Computed values

gas-phase reaction Ni(MeCp)2 + H2O → Ni(MeCp)(OH) + MeCpH / ωB97M-V//PBE0-D3(BJ) (remark: not checked against measurements; the barrier from the reactants' complex may be much higher) / apparent enthalpy barrier of the single step at 298 K, relative to infinitely separated reactants: 98.7 kJ/mol / ΔG‡ (298 K, 1 bar), one step, relative to separated reactants: 144 kJ/mol / ΔG‡ (500 K, 1 bar), one step, relative to separated reactants: 175 kJ/mol / ΔG‡ (700 K, 1 bar), one step, relative to separated reactants: 206 kJ/mol
the gas-phase reaction Se(NiPr2)2 → Se(NHiPr)(NiPr2) + propene / ωB97M(2)//PBE0-D3(BJ) (remark: not checked against measurements) / single-step enthalpy barrier at 298 K: 267.1 kJ/mol